Computed values

Mg<sub>2</sub>ScBiO<sub>6</sub> (P4/mmm) by MACE-MPA-0 (machine-learned potential) (remark: without LO-TO splitting) => highest Γ-point phonon frequency 765 1/cm
Ga7As6Sb (R3m) by PET-OMAD-S (machine-learned potential) (remark: without LO-TO splitting) => highest Γ-point phonon frequency 263 1/cm